rhombohedral Na2TiMoO6 (sodium titanium molybdenum oxide) (R3, #146), (0001)-plane biaxial strain: -1.5% by LDA => effective mass of electrons 0.83 mₑ
rutile MgF2 (P42/mnm) by PBE => effective mass of electrons 0.53 mₑ
rhombohedral Bi3S3SbTe3 (R3m, #160) by PBE+D3(BJ) => effective mass of electrons 0.46 mₑ
monoclinic GeSi10Sn (Cm, #8), (100)-plane biaxial strain: -1% by GLLB-SC (remark: doubtful) => effective mass of electrons 0.28 mₑ
ordered In0.5Ga0.5S, 2D sheet, uniaxial Δa/a_0 = -0.5%, with a the shortest lattice vector by GLLB-SC => effective mass of electrons 0.28 mₑ
rhombohedral LaYAl2O6 (lanthanum yttrium aluminum oxide) (R32, #155) by AM05 => effective mass of electrons 1.28 mₑ
orthorhombic Sr2ZrSnO6 (strontium zirconium tin oxide) (Amm2, #38) by PBE => effective mass of electrons 0.31 mₑ
CaMg2Sb2 (P-3m1) by PBE => effective mass of electrons 0.30 mₑ
rhombohedral Y2InAl2N5 (yttrium indium aluminum nitride) (R3m, #160) by PBEsol => effective mass of electrons 0.37 mₑ
orthorhombic ordered Ge0.25Si0.75O2 (Cmmm, #65), (001)-plane biaxial strain: -1.6% by TPSS => effective mass of electrons 0.42 mₑ
PbZnF4 (Cmc21) by r2SCAN+rVV10 => effective mass of electrons 0.84 mₑ
monoclinic Al2As4Ga4PSb (C2, #5), (001)-plane biaxial strain: -2% by PBEsol => effective mass of electrons 0.07 mₑ
monoclinic Al7As4P3 (C2, #5), (001)-plane biaxial strain: +2% by PBE => effective mass of electrons 0.34 mₑ
RbY2CuS4 (Cmcm) by r2SCAN+rVV10 => effective mass of electrons 0.67 mₑ
hexagonal ordered W0.5Mo0.5S2 (P-6m2, #187), (0001)-plane biaxial strain: -3% by optB88-vdW => effective mass of electrons 0.46 mₑ
trigonal ordered W0.5Mo0.5S1.5Se0.5 (P3m1, #156), +2% (0001) biaxial strain, out-of-plane dimension fixed by optB88-vdW => effective mass of electrons 0.43 mₑ
trigonal ordered Ga0.625Al0.375Se (P3m1, #156), (0001)-plane biaxial strain: +2% by PBEsol+D3(BJ) => effective mass of electrons 0.13 mₑ
BrCrO, 2D sheet, biaxial strain ε_∥ = +3% by optB86b-vdW => effective mass of electrons 0.88 mₑ
P-AuBr, uniaxial strain ε = -0.75% along [100] by PBE+D3(BJ) => effective mass of electrons 0.67 mₑ
P2O5 (Fdd2) by LDA => effective mass of electrons 0.60 mₑ
O4SiZn2-II by PBEsol => effective mass of electrons 0.33 mₑ
cubic AgBr (silver bromide) (Fm-3m, #225), lattice parameters set to AgCl values by GLLB-SC => effective mass of electrons 0.20 mₑ; vs observed: unstrained AgBr (Fm-3m): electron mass 0.289 m_e (polaron mass, cyclotron resonance)
cubic BaMgO6SrTe (F-43m, #216) by PBEsol => effective mass of electrons 0.35 mₑ
trigonal F6GeK2 (P-3m1, #164), uniaxial strain ε = -0.75% along [0001] by LDA => effective mass of electrons 0.66 mₑ
BaSrZr2O6 (P4/mmm) by PBEsol => effective mass of electrons 0.49 mₑ
trigonal PbCdTe2 (lead cadmium telluride) (P3m1, #156) by rSCAN => effective mass of electrons 0.33 mₑ
rhombohedral Al2O3 (aluminum oxide) (R-3, #148), (0001)-plane biaxial strain: -3% by PBEsol => effective mass of electrons 0.40 mₑ
cubic perovskite Br3CsPb by revPBE+SOC => effective mass of electrons 0.16 mₑ
15R-SZn (R3m, #160), (0001)-plane biaxial strain: -3% by PBE => effective mass of electrons 0.18 mₑ; vs observed: unstrained SZn (hexagonal (C6v)): electron mass 0.28 m_e (single crystal)
LaScO3 (P-3m1), on the lattice of LaYO3 by mBJ => effective mass of electrons 1.66 mₑ
trigonal ordered Ge0.25Si0.75 (P3m1, #156), (0001)-plane biaxial strain: +1.2% by GFN1-xTB (tight binding) => effective mass of electrons 0.31 mₑ
rhombohedral CdHfP2 (cadmium hafnium phosphide) (R3m, #160), pressure: 1 GPa by PBE => effective mass of electrons 0.99 mₑ